the first transition state in the aqueous cleavage of the Si-N bond of Si(OH)2F-NHSiH3 (a cluster model of silicon nitride) by acid hydrolysis with H3O⁺, 3 further explicit waters, etchant at 1 mol/L, associative path; at this point: Si-O forms
functional: B3LYP-D4/C-PCM
Si-N distance (bond to the leaving group): 1.862 Å
magnitude of the imaginary frequency: 116 cm-1
Si-O distance (forming bond): 2.388 Å
angle between the forming bond and the bond to the leaving group: 175 degrees

first intermediate in the aqueous cleavage of the Si-N bond of Si(CH2SiH3)(OH)2-NHSiH3 (a cluster model of SiCN) by water (helped by H3PO4), 3 further explicit waters, etchant at 1 mol/L, associative path; at this point: adduct
functional: B3LYP-D4/C-PCM
Si-N distance (bond to the leaving group): 2.030 Å

TS2 of aqueous Si-N scission by HF2⁻ (silicon nitride modeled as the cluster Si(OH)3-NHSiH3), 3 further explicit waters, etchant at 1 mol/L, associative path; at this point: 2 H transfers
functional: B3LYP-D4/C-PCM
Si-N distance (bond to the leaving group): 1.823 Å
magnitude of the imaginary frequency: 863 cm-1

aqueous SiF2-NH in the ring SiF2NH(SiH2NH)2, before any attack on the bond shown by the dash
functional: B3LYP-D4/C-PCM
Si-N distance (bond to the leaving group): 1.686 Å

transition state of the first step of aqueous silicon–nitrogen bond cleavage by NH2O⁻ in the silicon nitride model compound Si(NHSiH3)2F–NHSiH3, 3 further explicit waters, etchant at 1 mol/L, associative path; at this point: Si-O forms
functional: B3LYP-D4/C-PCM
remark: the vibrations don't confirm a saddle
Si-N distance (bond to the leaving group): 1.703 Å
magnitude of the imaginary frequency: 23 cm-1
Si-O distance (forming bond): 2.969 Å
angle between the forming bond and the bond to the leaving group: 76 degrees

gaseous Si(NMe2)3(OAc)
functional: PBE0-D3(BJ)
Si-N distance (centre to ligand): 1.701 Å
shortest Si-O distance (centre to ligand): 1.702 Å
longest Si-O distance (centre to ligand): 3.050 Å
intrinsic atomic orbital charge on the central Si: 1.57 e
Bader charge on the central Si: 3.18 e

TS3 of the aqueous Si(NH2)(OH)2-N(SiH3)2 + OH⁻ reaction (Si–N cleavage, cluster model of SiN_x), 3 further explicit waters, etchant at 1 mol/L, associative path; at this point: H transfer
functional: B3LYP-D4/C-PCM
Si-N distance (bond to the leaving group): 1.780 Å
magnitude of the imaginary frequency: 835 cm-1

the third transition state in the aqueous cleavage of the Si-N bond of Si(CH3)(NH2)2-NHSiH3 (a cluster model of SiCN) by H3PO4, 3 further explicit waters, etchant at 1 mol/L, associative path; at this point: 2 H transfers
functional: B3LYP-D4/C-PCM
Si-N distance (bond to the leaving group): 1.823 Å
magnitude of the imaginary frequency: 951 cm-1

sixth transition state in the aqueous cleavage of the Si-N bond of Si(NH2)2(OH)-NHSiH3 (a cluster model of silicon nitride) by water (helped by acetic acid), 3 further explicit waters, etchant at 1 mol/L, associative path; at this point: 2 H transfers
functional: B3LYP-D4/C-PCM
Si-N distance (bond to the leaving group): 1.892 Å
magnitude of the imaginary frequency: 1108 cm-1

first intermediate in the cleavage of the Si–N bond of the SiCN cluster model Si(NH2)3-N(CH3)2 by OH⁻ in water, 3 further explicit waters, etchant at 1 mol/L, associative path; at this point: adduct
functional: B3LYP-D4/C-PCM
Si-N distance (bond to the leaving group): 1.924 Å
Si-O distance (new bond): 1.823 Å
angle between the new bond and the bond to the leaving group: 179 degrees

the second transition state in the aqueous cleavage of the Si-N bond of Si(NH2)3-NHSi(CH3)3 (a cluster model of SiCN) by F⁻, 3 further explicit waters, etchant at 1 mol/L, associative path; at this point: H transfer
functional: B3LYP-D4/C-PCM
Si-N distance (bond to the leaving group): 1.935 Å
magnitude of the imaginary frequency: 1057 cm-1

the fifth intermediate in the aqueous cleavage of the Si-N bond of Si(NH2)2F-NHSiH3 (a cluster model of silicon nitride) by acid hydrolysis with H3O⁺, 3 further explicit waters, etchant at 1 mol/L, associative path; at this point: adduct
functional: B3LYP-D4/C-PCM
Si-N distance (bond to the leaving group): 1.962 Å

the first intermediate in the aqueous cleavage of the Si-N bond of Si(NHSiH3)2(OH)-NHSiH3 (a cluster model of silicon nitride) by water (helped by ethylenediamine), 3 further explicit waters, etchant at 1 mol/L, associative path; at this point: adduct
functional: B3LYP-D4/C-PCM
Si-N distance (bond to the leaving group): 1.740 Å

fifth transition state in the aqueous cleavage of the Si-N bond of Si(NH2)3-NHSi(OH)3 (a cluster model of silicon nitride) by OH⁻, 3 further explicit waters, etchant at 1 mol/L, associative path; at this point: Si-N breaks
functional: B3LYP-D4/C-PCM
Si-N distance (bond to the leaving group): 2.561 Å
magnitude of the imaginary frequency: 100 cm-1

third intermediate in the aqueous cleavage of the Si-N bond of Si(NHSiH3)3-NH2 (a cluster model of silicon nitride) by water (helped by H2SO4), 3 further explicit waters, etchant at 1 mol/L, its parts already together, associative path; at this point: adduct
functional: B3LYP-D4/C-PCM
Si-N distance (bond to the leaving group): 2.000 Å
Si-O distance (new bond): 1.663 Å
angle between the new bond and the bond to the leaving group: 85 degrees

first transition state in the aqueous cleavage of the Si-N bond of Si(NHSiH3)2(OH)-NHSiH3 (a cluster model of silicon nitride) by F⁻ with NH4⁺, 3 further explicit waters, etchant at 1 mol/L, its parts already together, associative path; at this point: Si-F forms
functional: B3LYP-D4/C-PCM
Si-N distance (bond to the leaving group): 1.849 Å
magnitude of the imaginary frequency: 51 cm-1
Si-F distance (forming bond): 2.571 Å
angle between the forming bond and the bond to the leaving group: 72 degrees

second transition state in the aqueous cleavage of the Si-N bond of SiH-NH at a corner of the cage Si4(NH)6, whose other corners bear H (a cluster model of silicon nitride) by OH⁻, 3 further explicit waters, etchant at 1 mol/L, associative path; at this point: Si-N breaks and H transfer
functional: B3LYP-D4/C-PCM
Si-N distance (bond to the leaving group): 2.022 Å
magnitude of the imaginary frequency: 1091 cm-1

product complex of the gas-phase silylation Nb((CH3)3CN)(N(CH3)2)3 + Si2H6 → Nb((CH3)3CN)(N(CH3)2)2(SiH3) + SiH3N(CH3)2, singlet spin state
functional: ωB97X-D3(BJ)
Si-N distance (bond that the reaction forms): 1.79 Å
Si-N Mayer bond order (bond that the reaction forms): 0.86

second transition state in the aqueous cleavage of the Si-N bond of Si(NH2)2(OH)-NHSiH3 (a cluster model of silicon nitride) by F⁻ with NH4⁺, 3 further explicit waters, etchant at 1 mol/L, its parts already together, associative path; at this point: H transfer
functional: B3LYP-D4/C-PCM
Si-N distance (bond to the leaving group): 1.741 Å
magnitude of the imaginary frequency: 1074 cm-1

first intermediate in the aqueous cleavage of the Si-N bond of Si(OSiH3)2(OH)-NHSiH3 (a cluster model of silicon oxynitride) by OH⁻, 3 further explicit waters, etchant at 1 mol/L, associative path; at this point: adduct
functional: B3LYP-D4/C-PCM
Si-N distance (bond to the leaving group): 1.738 Å

intermediate INT1 of aqueous-phase Si–N bond scission by OH⁻ in the Si3N4 model cluster Si(NHSiH3)(OH)2-NHSiH3, 3 further explicit waters, etchant at 1 mol/L, associative path; at this point: adduct
functional: B3LYP-D4/C-PCM
Si-N distance (bond to the leaving group): 1.769 Å

transition state 1 of the reaction in which water, aided by H3PO4, splits the Si–N bond of the SiCN cluster model Si(CH3)2(NH2)-NHSiH3 in aqueous solution, 3 further explicit waters, etchant at 1 mol/L, associative path; at this point: Si-O forms
functional: B3LYP-D4/C-PCM
Si-N distance (bond to the leaving group): 1.745 Å
magnitude of the imaginary frequency: 76 cm-1
Si-O distance (forming bond): 2.394 Å
angle between the forming bond and the bond to the leaving group: 85 degrees

the third transition state in the aqueous cleavage of the Si-N bond of Si(NH2)2(OH)-NHSiH3 (a cluster model of silicon nitride) by HO2⁻ (keeping its O-O bond), 3 further explicit waters, etchant at 1 mol/L, associative path; at this point: Si-N breaks
functional: B3LYP-D4/C-PCM
Si-N distance (bond to the leaving group): 2.400 Å
magnitude of the imaginary frequency: 141 cm-1

third transition state in the aqueous cleavage of the Si-N bond of Si(OH)3-NHCH3 (a cluster model of SiCN) by F⁻, 3 further explicit waters, etchant at 1 mol/L, associative path; at this point: H transfer
functional: B3LYP-D4/C-PCM
Si-N distance (bond to the leaving group): 2.010 Å
magnitude of the imaginary frequency: 743 cm-1